{"compound": "Al_Hf in the TiN(001)/a-HfO2/TiN(001) stack with 5.2 excess O per nm²", "system": "site in the amorphous HfO2 film with 7 O bonds, 5.6 Å from the electrode's outermost plane at interface 1, 8.6×10¹³ cm⁻²", "method": "HSE06", "remark": "one site in one model; includes a wider rearrangement of the stack; a hybrid's energy for a metal is a doubtful reference; not checked against measurements", "E^f with the electron chemical potential at the electrode Fermi level, referred to elemental fcc Al and hcp Hf [eV]": 2.56}